Calculated properties

With RPBE, we obtain for tungsten incorporated on the molybdenum sublattice at the [11̄0]-axis (112) symmetric tilt grain boundary of C11b-phase MoSi₂ (solute coverage 1.22 atoms/nm²) (remark: not checked against measurements; the solute's site lies off the boundary plane) a segregation energy from the same sort of site in bulk MoSi₂ (negative if bound) at the most stable site of -0.03 eV.